crystal  system  method  remark  stable charge state q for EF anywhere in the Si₀.₇₅Ge₀.₂₅ band gap [e]
SiO₂ on Si₀.₇₅Ge₀.₂₅(110) strained to the silicon lattice  Si dangling bond (backed by three Si, a centre of the Pb family) with added Cl near the interface, distance from interface 1 into the Si₀.₇₅Ge₀.₂₅: 1.0 Å  r2SCAN  one site in one model; shallow levels aren't counted; a lower structure may be missing  0.00
vacant O site near the boundary between HfO₂/SiO₂ and a Si₀.₇₅Ge₀.₂₅(001) layer constrained to the in-plane Si lattice constant  1.3 Å into the amorphous SiO₂ from interface 1, the upper (001) face of Si₀.₇₅Ge₀.₂₅ against SiO₂, at a site bonded to 2 silicon atoms  HISS  one site in one model; shallow levels aren't counted  0.00
In on Si's site with added H near the interface of pseudomorphic Si0.75Ge0.25 on Si(001)  depth in Si = 3.4 Å, relative to interface 1  HSE06  one site in one model; shallow levels aren't counted  0.00